Compound	Symmetry	Functional	Remark	E_f [eV atom⁻¹]
AgLi7O4	R-3m	DFT-PBE	-	-1.42
Li2NiCuO4	I-4m2	DFT-PBE	doubtful: it includes the strain energy of another functional's geometry	-1.16
TiTaRu2	P4/mmm	WC	-	-0.52
ZrSi2C2Sn	Imm2	DFT-PBEsol	doubtful: it includes the strain energy of another functional's geometry	0.15
HfTi2Nb2N5	R3m	DFT (r2SCAN)	-	-1.65
Y2Sc3N5	R-3m	PET-OMAD-S (machine-learned potential)	-	-1.96
Mo3WS8	Pmm2	PBE+D3(BJ)	-	-0.99
LuCo4P2	P42/mnm	SevenNet-l3i5 (machine-learned potential)	-	-0.80
InAgSi2O6	I-42m	DFT-PBE	-	-1.65
In3Ga3AlSb7	R3m	PBE+D3(BJ)	doubtful: it includes the strain energy of another functional's geometry	-0.05
Mo3Ni	Pm-3m	DFT (r2SCAN)	-	0.15
HfGeSiO6	P2	DFT (r2SCAN)	-	-2.77